AgBiS2 [#166]; CHGNet 0.3.0+D3(BJ) (machine-learned potential) (remark: without LO-TO splitting); highest Γ-point phonon frequency: 192 cm^-1
Cs [#225]; PET-OMat-S (machine-learned potential); single-crystal elastic constant C11: 1.03 GPa; single-crystal elastic constant C12: 2.33 GPa; single-crystal elastic constant C44: 0.31 GPa